Mn3Ni2Ga [Pmmm] | r²SCAN | largest site-resolved magnetic moment: 3.92 μB | saturation magnetization: 1.29 T | spin polarization ratio at the Fermi energy (absolute value): 9 % | FM stabilisation energy against the most favourable competing order: -43 meV per magnetic atom
cubic BaLa$_3$Cu$_4$O$_{12}$ [Im$\bar{3}$, no. 204] | r²SCAN | net spin moment: 0.00 μB per atom
tetragonal Rb$_2$NaLuBr$_6$ [I4/m, no. 87] | r2SCAN+rVV10 | calculated band gap: 5.13 eV
cubic Li$_2$RhPd [Fm$\bar{3}$m, no. 225] | PBE | volume: 12.9 Å^3/atom
YMnSi [P4/nmm] | PBE | density ρ: 5.17 g/cm3 | cohesive energy of the solid: 4.80 eV per atom | DOS(E$_F$): 0.76 per eV per atom
Cs2AgBiI6 [Fm-3m] | r²SCAN | E$_{form}$: -1.01 eV per atom
MnCoIrSi [I-4m2] | r²SCAN | largest site-resolved magnetic moment: 3.31 μB | saturation magnetization: 0.00 T | spin polarization ratio at the Fermi energy (absolute value): 0.0 % | FM stabilisation energy against the most favourable competing order: -20 meV per magnetic atom
hexagonal K$_2$OsNbO$_6$ [P6$_3$mc, no. 186] | r²SCAN | volume: 13.9 Å^3/atom
tetragonal KMnTe$_2$ [I$\bar{4}$m2, no. 119] | r2SCANh | largest site-resolved magnetic moment: 4.35 μB | saturation magnetization: 0.34 T | FM stabilisation energy against the most favourable competing order: 13 meV per magnetic atom
cubic Cs$_2$TlYF$_6$ [Fm$\bar{3}$m, no. 225] | HSE06 | E$_{form}$: -3.22 eV per atom
CoF3 [P4/mbm] | r2SCAN+U | E$_{form}$: -2.11 eV per atom; vs experiment: CoF3 (R-3c): formation enthalpy -790 kJ/mol (298 K)
MnI2·4H2O [P4/m] | r2SCAN+rVV10 | largest site-resolved magnetic moment: 4.19 μB | saturation magnetization: 0.00 T | FM stabilisation energy against the most favourable competing order: -35 meV per magnetic atom
orthorhombic TlCuHfTe$_3$ [Cmcm, no. 63] | HSE06 | calculated minimum direct band gap: 0.48 eV
orthorhombic BaAu$_2$Zn$_3$ [Cmcm, no. 63] | r²SCAN | E$_{form}$: -0.49 eV per atom
Sr5CaAl2O8F2 [Fmm2] | r²SCAN | density ρ: 4.68 g/cm3 | energy relative to competing phases: 9 meV atom⁻¹ | cohesive energy of the solid: 5.74 eV per atom
monoclinic CsNaMgO$_2$ [C2/c, no. 15] | r²SCAN | density ρ: 4.21 g/cm3 | energy relative to competing phases: 18 meV atom⁻¹ | cohesive energy of the solid: 3.74 eV per atom
triclinic Sc$_2$O(OH)$_2$Br$_2$·H$_2$O [P$\bar{1}$, no. 2] | r2SCAN+rVV10 | density ρ: 3.22 g/cm3 | energy relative to competing phases: 19 meV atom⁻¹ | cohesive energy of the solid: 4.75 eV per atom
orthorhombic NaAlSn$_2$ [C222$_1$, no. 20] | PBE | density ρ: 4.22 g/cm3 | energy relative to competing phases: 4 meV atom⁻¹ | cohesive energy of the solid: 2.82 eV per atom
tetragonal ZnAl$_2$S$_4$ [P$\bar{4}$2c, no. 112] | r²SCAN | density ρ: 2.74 g/cm3 | energy relative to competing phases: 260 meV atom⁻¹ | cohesive energy of the solid: 3.87 eV per atom; vs experiment: ZnAl2S4 (wurtzite, P63mc): density 2.727 g/cm³ (calculated from lattice parameters)
RaBa2Br6 [P-62m] | r2SCAN+rVV10 | net spin moment: 0.00 μB per atom
hexagonal BaPt$_2$Ag$_3$ [P6/mmm, no. 191] | r²SCAN | net spin moment: 0.00 μB per atom
monoclinic Rb$_2$MnV$_2$O$_7$ [C2/m, no. 12] | r2SCAN+U | density ρ: 3.68 g/cm3 | energy relative to competing phases: 19 meV atom⁻¹
orthorhombic BaZnSe$_2$ [Pnma, no. 62] | r2SCAN+rVV10 | net spin moment: 0.00 μB per atom
MgHfCo4 [F-43m], no spin | PBE | E$_{form}$: -0.21 eV per atom
cubic BaCl$_2$ | r2SCAN+rVV10 | density ρ: 3.57 g/cm3 | energy relative to competing phases: 15 meV atom⁻¹ | cohesive energy of the solid: 4.63 eV per atom; vs experiment: BaCl2 (Pnma): cohesive energy 304.6 kcal/mol; BaCl2 (orthorhombic, Pnma): density 3.86 g/cm³ (298 K)
orthorhombic Mn$_2$CoGe$_2$ [Pmma, no. 51] | r²SCAN | E$_{form}$: -0.17 eV per atom
monoclinic Mn$_4$TiO$_8$ [C2/m, no. 12] | r2SCAN+U | largest site-resolved magnetic moment: 4.14 μB | saturation magnetization: 0.00 T | FM stabilisation energy against the most favourable competing order: -12 meV per magnetic atom
orthorhombic SrMnHf$_2$O$_6$ [Pmc2$_1$, no. 26] | r²SCAN | E$_{form}$: -3.29 eV per atom
tetragonal Ba$_2$Ag$_2$NiO$_2$Se$_2$ [I4/mmm, no. 139], transition: Néel | r2SCAN fit to orders | Weiss constant from a fit to ordered spin states: -420 K | spin-wave bandwidth (total-energy mapping method): 118 meV | magnon velocity v$_m$ by energy-mapping analysis: 46.8 km s⁻¹
rhombohedral NaSc₃O₂N₂ [R3̄m] | r²SCAN | E$_{form}$: -2.65 eV per atom
monoclinic CaTl$_2$Pb$_2$ [C2/m, no. 12] | r2SCAN+rVV10 | net spin moment: 0.00 μB per atom
orthorhombic ordered HfBr$_{0.5}$Cl$_{2.5}$ [Amm2, no. 38] | HSE06+D3 | E$_{form}$: -1.83 eV per atom